DFT results

According to r2SCAN+SOC, neutral antisite selenium on the platinum sublattice (Se_Pt) (site 2 of 2) in Pt3TiSe8 (P-3m1) (36-atom cell) has a density of states N(E) averaged over approximately EF ± 0.4 eV of 0.239 states/eV per atom. At the r2SCAN+D3(BJ) level, a neutral vacant fluorine site (Va_F) (4-fold site) in NbNaRb2OF5 (I4mm) (30-atom cell) (remark: doubtful: the average over energy may be far from the value at the Fermi level itself, and can even change the other way) shows a density of states N(E) averaged over approximately EF ± 0.4 eV of 0.302 states/eV per atom. According to r2SCAN, a neutral vacant nitrogen site (Va_N) in V2TiN (P4/nmm) (32-atom cell) has a density of states N(E) averaged over approximately EF ± 0.4 eV of 0.863 states/eV per atom. At the r2SCAN level, Sn12AuPd6 (R-3) (remark: doubtful) shows a density of states N(E) averaged over approximately EF ± 0.4 eV of 0.460 states/eV per atom. According to r2SCAN, a neutral vacant titanium site (Va_Ti) in In5Ti2Zr (I4/mmm) (32-atom cell) has a density of states N(E) averaged over approximately EF ± 0.4 eV of 0.521 states/eV per atom. At the r2SCAN+D3(BJ)+SOC level, a neutral interstitial hydrogen atom (H_i) in Ti2WC2Si (P3m1) (48-atom cell) shows a density of states N(E) averaged over approximately EF ± 0.4 eV of 0.372 states/eV per atom. According to r2SCAN, Sn substituting for Au in purple plague (AuAl2) (Fm-3m) (7.69% Sn) has a density of states N(E) averaged over approximately EF ± 0.4 eV of 0.247 states/eV per atom. At the LDA level, TiWC2 (P31m) shows a density of states N(E) averaged over approximately EF ± 0.4 eV of 0.467 states/eV per atom. At the WC level, UNi4Zn (F-43m) shows a density of states N(E) averaged over approximately EF ± 0.4 eV of 1.415 states/eV per atom. According to r2SCAN+rVV10, Cu3Ni2Co2 (R3m) has a density of states N(E) averaged over approximately EF ± 0.4 eV of 0.740 states/eV per atom, a spin polarization near the Fermi level of -60.42 % and a largest on-site spin moment of 1.878 Bohr magnetons. At the HISS level, Cu substituting for Zn in CoPtZn2 (Fm-3m) (1 in 16) shows a density of states N(E) averaged over approximately EF ± 0.4 eV of 0.240 states/eV per atom. According to r2SCAN, a scandium dopant on a hafnium site (Sc_Hf) (site 4 of 4) in TiHf7C8 (C2/m) (1 in 14) has a density of states N(E) averaged over approximately EF ± 0.4 eV of 0.151 states/eV per atom.